Computed values

C18H9Cl2F3N4O [P21]; r2SCAN+rVV10; E_hull 335 meV/atom; cohesion energy 5.24 eV per atom; crystallographic density Dx 1.68 g/cm³
Hf4CuInN2 [P-6m2]; r2SCAN; Hf 5d orbital occupancy per atom 2.8; occupied Hf 5d band centre relative to EF -2.79 eV; Cu 3d orbital occupancy per atom 9.6; occupied Cu 3d band centre relative to EF -3.07 eV; In 5s orbital occupancy per atom 1.1; occupied In 5s band centre relative to EF -5.81 eV
Cs2KNp3O12 [R-3m], 237Np Mössbauer spectrum; r2SCAN; Np Mössbauer isomer shift with respect to NpAl2 -80 mm/s; quadrupole coupling eQV_zz at the Np site 217.69 mm/s; neptunium electric field gradient (Vzz) 111 ×10²¹ V/m²; Np-site field-gradient asymmetry parameter 0.16
ordered Fe2CoGe0.5Si0.5 [P-4m2]; r2SCAN; real dielectric function ε1(633 nm) -3.5; imaginary permittivity ε″ at 633 nm 34
PtCu2AuZn4 [Pmm2]; r2SCAN; stiffness coefficient c44 41.8 GPa; stiffness coefficient c55 19.5 GPa; stiffness coefficient c66 47.9 GPa
Sr2AgIn8 [P4/mmm]; r2SCAN; reflectance at 450 nm 76 %; reflectance at 550 nm 77 %; reflectance at 633 nm 79 %; reflectance at 650 nm 79 %
NbV5Ir2 [P-4m2], Mössbauer hyperfine parameters of 193Ir; r2SCAN; Ir IS vs. Ir metal 2.24 mm/s
SrY2Ni9 [R-3m]; r2SCAN; on-site magnetic moment m_Sr -0.03 μ_B; on-site magnetic moment m_Y -0.07 μ_B